Compound; Symmetry; Case; Functional; EA [eV]
K2AgAuS2; C2/m; (010) surface, 6.3 Å film; PBEsol; 2.67
Mg2ZnO3; Cmc21; (110)-oriented surface, 9.8 Å film; PBEsol+D3(BJ); 3.42
Cs2PdTe2; Immm; (100)-oriented surface, 4.1 Å film; r2SCAN; 2.98
Cd5S3SeTe; Imm2; (010)-oriented surface, 4.3 Å film; r2SCAN; 3.60